AlBe$_{3}$LiO$_{5}$ in P6$_{3}$mc, hexagonal
functional: DFT (r2SCAN)
volume: 7.3 Å³/atom